Crystal, Symmetry, Case, Functional, Remark, Result
InAl2AsBi2, P3m1, -, DFT (LDA), -, lowest optical phonon at the zone centre (negative if imaginary) 26.52 cm⁻¹
ScPO4 (scandium(III) phosphate), P2/c, -, DFT-PBEsol, without LO-TO splitting, top optical phonon 900 cm⁻¹
K6Au2Se3S, R3, -, DFT-PBEsol, doubtful, hole mass (harmonic mean over directions) 2.584 m_e
Au3Cd2, I4/mmm, -, DFT-PBEsol, doubtful: it relaxed to a cell whose proportions differ from the given one's by over 8%, volume 17.9 Å³ per atom
W3Mo, Cmmm, -, EAM (force field), -, volume 15.9 Å³ per atom
TaRhPdAg, Pmmm, -, optPBE-vdW, without LO-TO splitting, top optical phonon 215 cm⁻¹
MnCoZn4, P4/mmm, -1% uniaxial strain along [100], PET-OMat-S (machine-learned potential), without LO-TO splitting, top optical phonon 237 cm⁻¹
zinc-blende ZnSe, F-43m, +3% uniaxial strain along [111], DFT-PBEsol, -, "energy relative to the unstrained cell 5.911 meV/atom; uniaxial stress, positive in tension 2.943 GPa"